Calculated properties

r²SCAN gives Si_ad on Pd/Si-terminated Pd2Si(11-21) (Fe2P prototype) (top atoms shifted to the lowest form found in the cut's own cell) (remark: not checked against measurements; the vibrations may not be converged with the k-points; the crystal distorts easily, so it may depend on the cell; may be far off, as the crystal is nearly unstable; the path runs obliquely to this direction) a Vineyard attempt frequency across [11-2] of 9.8 THz.